First-principles data

1. a-Si3N4 with 4.3 NH2 sites/nm² and 4.3 NH sites/nm², loss peak (mostly the antisymmetric N-H stretch of NH2 bonded to Si) in the infrared difference spectrum (after less before, reacting groups only, field normal to the surface, 20 cm-1 line width) of the step N-H* + HfCl4 → N-HfCl3* + HCl, supercell cross-section 1.2 nm²: r2SCAN+rVV10 (remark: such values missed their lab check in r2SCAN+rVV10; one small patch, and a learned potential made the glass; the product may have lower forms) harmonic frequency 3600 cm-1